bare TiN(100) versus amorphous Si3N4 with 4.3 NH2 and 4.3 NH per nm², initial uptake of tricarbonyl(1,3-cyclohexadiene)ruthenium after the inhibitor acetylacetone (enol) (100 Pa; a layer with a one-molecule gap in each cell wherever it stays), precursor at 10 Pa by transition-state theory on rev-vdW-DF2//r2SCAN+rVV10 (no better than guessing on published processes) (remark: this method missed its lab check on sticking probabilities; first steps on ideal surfaces, not a film's selectivity; one patch of a glass that a learned potential made; the slab has a lower form; this approach missed its lab check on selectivity; uptake on TiN(100) may be too low) → log10 of the uptake rate on TiN(100) over that on Si3N4 at 150 °C -11.8, log10 of the uptake rate on TiN(100) over that on Si3N4 at 250 °C -9.7, log10 of the uptake rate on TiN(100) over that on Si3N4 at 350 °C -8.3